Compound	Symmetry	System	Method	Remark	Result
O vacancy near the interface of orthorhombic Hf₀.₅Zr₀.₅O₂(100) on amorphous SiO₂	-	0.7 Å into the orthorhombic Hf0.5Zr0.5O2 from interface 1, total charge 0, reaction: the O vacancy + H2 → 2 H on its cations	HSE06 hybrid DFT	one path at one site in one model; the H2 is bound to the site; not checked against measurements	energy of the final state relative to the neutral site alone and H2 in the gas -1.31 eV
reduced-density amorphous InGaZnO₄ (ρ = 4.75 g cm⁻³)	-	O atom (bonded to 2 In and 1 Zn; 3.74 Å from the defect) at an O vacancy holding one H (charge -1; as H on metal; the missing O was bonded to 1 Ga and 3 Zn; nearest metals Ga at 1.7 Å, Zn at 1.8 Å, Zn at 2.1 Å, Ga at 3.7 Å and In at 3.7 Å)	LAK on r2SCAN geometries	such values missed their lab check; a learned potential made the glass; it may ionize in a larger cell; metals trap two of the electrons, and in HSE06 such forms are almost never as stable as charge +1	quadrupole coupling C_Q of ¹⁷O 4.79 MHz
a-Si₃N₄ with an areal density of 4.3 per nm² for NH₂ and 4.3 per nm² for NH	-	reaction N-H* + Ru(tmm)(CO)3 → N-Ru(CO)3(tmm·H)* (Ru(tmm)(CO)3 = tricarbonyl(trimethylenemethane)ruthenium) at a full inhibitor layer of trichloro(propyl)silane (bound by Si(nPr)Cl3 + H* → SiC3H7Cl2* + HCl; 2.6 per nm²), less one molecule per cell,, 1.16 nm² supercell, gas pressure 10 Pa	transition-state theory on optB88-vdW//r2SCAN+rVV10	not checked against measurements; from a constrained structure, not a true saddle; its edge-sharing tetrahedra may be unusually reactive; one patch of a glass that a learned potential made; the slab has a lower form; the true top may be higher; with estimated vibrations	log10 of the rate constant of the reaction from the adsorbed state in s⁻¹ (250 °C) -1.7
unterminated Ru(0001) versus AlN(0001) bearing three NH₂ and one NH₃ per four top-layer Al atoms (one on each atom)	-	initial uptake of bis(ethylcyclopentadienyl)ruthenium after the inhibitor aniline (100 Pa; a layer with a one-molecule gap in each cell wherever it stays), at 10 Pa precursor	transition-state theory on optB88-vdW//r2SCAN+rVV10 (no better than guessing on published processes)	r2SCAN+rVV10 missed its lab check on sticking probabilities; first steps on ideal surfaces, not a film's selectivity; this approach missed its lab check on selectivity; uptake on AlN may be too low; uptake on Ru(0001) may be too high	log10 of the uptake rate on Ru(0001) over that on AlN (150 °C) 32.4; log10 of the uptake rate on Ru(0001) over that on AlN (250 °C) 27.1; log10 of the uptake rate on Ru(0001) over that on AlN (350 °C) 23.4
Cu₂O(100) slab with 5.6 bridge-bonded OH per nm² (native Cu oxide model)	-	reaction WF6 → WF5* + F* (with one of the surface's OH pulled off it and onto the W in the product's settled form, so that the unit has no bond to the surface), slab cell with a surface area of 1.43 nm²	HSE06-D3(BJ)//r2SCAN+rVV10	not checked against measurements; a product has no bond to the surface, and might desorb	reaction energy (from the separated reactants to the adsorbed products, with the surface annealed) -0.71 eV
a-SiO₂ in the dried state (surface concentration of free OH: 1.4/nm²) with Si sites that are strained and exposed	-	reaction O-H* + PH3 → O-PH2* + H2, slab cell with a surface area of 1.45 nm²	ωB97M-V//r2SCAN+rVV10	r2SCAN+rVV10 missed its lab check on barriers; one patch of a glass that a learned potential made; other bonds change too; the slab has a lower form	activation barrier (from the adsorbed state) 3.31 eV; transition-state energy (relative to the separated reactants) 2.76 eV
CH2CNHCH2 adsorbed on Ru(0001)	-	-	RPBE//rev-vdW-DF2	the same calculation in rev-vdW-DF2 missed its lab check	formation energy (against CH4(g), NH3(g) and H2(g)) 3.96 eV
N₂H₄* → NH₂NH* + H* on Mo(110) precovered with 7.1 NH/nm²	-	lateral cell area: 1.12 nm²	RPBE//rev-vdW-DF2	the layer has a lower arrangement that the search missed; the layer rearranges into a higher form than its reference, and a lower one may exist; the search may have missed a lower arrangement of the layer; any barrier to entering the layer is left out	energy of the transition state relative to the gas-phase reactant 0.59 eV
initially clean monoclinic ZrO₂(1̄11) with 0.8 × 10¹⁴ O atoms per cm² replaced, each by 2 F atoms	-	A = 1.33 nm² per surface cell	HSE06//r2SCAN+rVV10	-	shift of the vacuum level from the unmodified surface (against the potential deep in the slab) 0.07 eV
reaction Al(CH3CH(CH3)O)(C2H5)2* → Al(CH3CH(CH3)O)(C2H5)* + C2H5* on Al-terminated Al3Ti(110)	-	-	r2SCAN+rVV10//rev-vdW-DF2	the same calculation in rev-vdW-DF2 missed its lab check; no saddle, as the path falls straight to the products; a reactant or product has no intact minimum	energy of the proposed path's top relative to the gas-phase reactant -2.17 eV
hydrogenated amorphous silicon carbonitride (SiCN:H) with 21% H (modelled as Si46N32C26H28)	-	reaction Si-C + H2O → Si-OH + H-C of one molecule with one Si-C bond, at one 1.92 Å bond picked for a low transition state, with the attacked Si bonded to 1 H, 1 N and 2 C, and the leaving C to 1 H and 3 Si at angles of 97°, 112° and 133° to the bond	PBE0-D3(BJ) on r2SCAN+rVV10 geometries	not checked against measurements; the glass is a bond-switching model; this glass's gap and easiest reactions may be those of defects	energy of the molecule beside the bond before it reacts (relative to the free gas and the empty glass) -0.53 eV
MoSi₂	I4/mmm, No. 139	C11b structure, uniaxial tension along [110], all other stress components relaxed	r2SCAN meta-GGA	past the first instability in r2SCAN	lowest phonon frequency (over a small supercell's wavevectors without the translations, negative if imaginary, at 12.5% tensile strain) -3.08 THz; lowest phonon frequency (over a small supercell's wavevectors without the translations, negative if imaginary, at 15% tensile strain) -4.60 THz; lowest phonon frequency (over a small supercell's wavevectors without the translations, negative if imaginary, at 17.5% tensile strain) -5.57 THz
zinc-blende GaAs	F-43m	Si on Ga's site next to a vacancy of As, net spin 1 μB at charge +1 and 0 μB at charge 0	DD-r2SCAN + one-dimensional multiphonon theory with HSE06 coupling	one charge is never the lowest (negative U); from an extrapolated curve; other routes probably dominate; such values missed their lab check badly, and real capture can be far faster	direct multiphonon capture cross-section at 300 K (electron capture at charge +1) 1.8e-20 cm²
the reaction Ru(C2H4)F4* → RuF4* + C2H4* on Al-terminated RuAl(100)	-	-	rev-vdW-DF2	this method missed its lab check; only an estimate, as no saddle converged	activation barrier from the adsorbed reactant 1.04 eV
bare Si(100), with buckled dimers (p(2×2))	-	surface Si atom (bonded to 3 Si, and to S of the adsorbate; 0.3 Å below the adsorbate-free surface's top heavy atom) beside reacted SF4 (split into FS (on Si) and 3 × F (on Si)), coverage 0.85 per nm²	r2SCAN ΔSCF on r2SCAN+rVV10 geometries	its lab check passed, but had no case like this; other products may be lower	core-level Si 2p3/2 binding energy (from the vacuum level of the adsorbate-free surface, calibrated to one measured line) 104.56 eV; core-level Si 2p3/2 binding-energy shift (relative to the substrate's own line) 0.32 eV; initial-state part of the Si 2p3/2 shift (relative to the substrate's own line) 0.11 eV; final-state (screening) part of the Si 2p3/2 shift (relative to the substrate's own line) 0.21 eV
4-atom Cu cluster on the TiN(111) surface terminated with a monolayer of NH substituting for the next N layer	-	most favorable adsorption geometry found, cluster unreacted with the surface	GGA-PBEsol	the same calculation in r2SCAN+rVV10 missed its lab check; an idealized termination	binding energy per atom against isolated adatoms (positive if bound) 0.14 eV; energy to detach one atom as an isolated adatom 0.16 eV; energy per atom relative to the bulk metal 1.57 eV; binding energy per atom against free atoms (positive if bound) 2.50 eV; energy to split into adsorbed clusters of 2 and 2 atoms 0.41 eV
bare CoSi2(111), ending in a Si-Co-Si trilayer	-	Si atom (in C3H9Si; bonded to 3 C, and to Co of the surface) of reacted SiHMe3 (split into C3H9Si (on Co) and H (on Co and Si)), coverage 0.91 per nm²	PBEsol ΔSCF on r2SCAN+rVV10 geometries	not checked against measurements; other products may be lower	core-level Si 2p3/2 binding-energy shift (relative to Si bonded to H and 3 C in gaseous SiHMe3, after adding the adsorbate-free surface's work function) -1.46 eV
CH₂NC* dissociation into CH₂* and CN* on the Co/Si-terminated CoSi(100) surface	-	-	harmonic transition-state theory on r2SCAN+rVV10//rev-vdW-DF2	the same calculation in rev-vdW-DF2 missed its lab check on barriers; the slab's lower magnetic state isn't used	log10 of the forward rate constant in s⁻¹ (200 °C) 2.9; log10 of the forward rate constant in s⁻¹ (300 °C) 4.8; log10 of the forward rate constant in s⁻¹ (400 °C) 6.1; log10 of the backward rate constant in s⁻¹ (300 °C, per site at unit coverages) 3.5
reactant-side complex (gas-phase ligand exchange, TaF₅ + SiH(CH₃)₃ → TaHF₄ + SiF(CH₃)₃)	-	multiplicity: singlet	ωB97X-D3(BJ)	-	entropy at 298 K and 1 bar relative to the separated reactants -148.5 J/(mol K); Ta-Si distance (additional bond between the two reactants) 3.35 Å; Ta-Si Mayer bond order (additional bond between the two reactants) 0.13; total Hirshfeld charge on the first reactant's atoms -0.19 e
gas-phase reaction Bi(iPr)Cl2 → BiCl2 + iPr	-	-	a collision-limit estimate on ωB97M-V//PBE0-D3(BJ)	not checked against measurements	log10 of an upper bound on the high-pressure rate constant in s⁻¹ (200 °C) -1.2; log10 of an upper bound on the high-pressure rate constant in s⁻¹ (300 °C) 2.4; log10 of an upper bound on the high-pressure rate constant in s⁻¹ (400 °C) 5.0
a single Ir adatom at a B step (with a triangular microfacet), with Ru in every second site of its edge, of Ir(111)	-	-	transition-state theory on PBEsol	the same calculation in r2SCAN+rVV10 missed its lab check on barriers; the added element's arrangement is assumed	rate per path of descending the step by a hop (25 °C) 640000 s⁻¹; rate per path of descending the step by a hop (100 °C) 1.2e+07 s⁻¹; rate per path of descending the step by a hop (250 °C) 3.6e+08 s⁻¹; rate per path of descending the step by a hop (400 °C) 2.4e+09 s⁻¹
GaN	-	pair made of a nitrogen vacancy and phosphorus incorporated on the nitrogen sublattice, charge 0, spin 1/2, about Cs symmetry, nucleus: Ga with 2 N at 1.96 Å, 1 P at 2.26 Å and 1 Ga at 2.65 Å, 3.15 Å from the atom with the most spin	DD-PBE0 on HSE06 geometries	the isotropic part lacks core polarization	isotropic ⁶⁹Ga hyperfine coupling a 983 MHz; axial ⁶⁹Ga hyperfine coupling b (A∥ = a + 2b) 32.8 MHz
a free-standing (0001) film of 2 cation layers cut from wurtzite (P63mc) ZnO	-	2×2 cell, with 2 × (F⁻ added on the positive face and H⁺ added on the negative face) per 36 Å² cell	LDA on r2SCAN+rVV10 geometries	not checked against measurements; sensitive to the arrangement of H	vacuum level at the polarization's positive face minus that at its negative face 1.77 eV
an isolated pair of neutral Na and Mn atoms	-	lowest electronic state found, relative to the separate atoms	scalar-relativistic LDA	not checked against measurements	interaction energy (0.15 Å apart) 9525.5 eV; interaction energy (0.2 Å apart) 5418.8 eV; interaction energy (0.25 Å apart) 3395.5 eV; interaction energy (0.3 Å apart) 2296.8 eV; interaction energy (0.35 Å apart) 1589.1 eV; interaction energy (0.4 Å apart) 1095.1 eV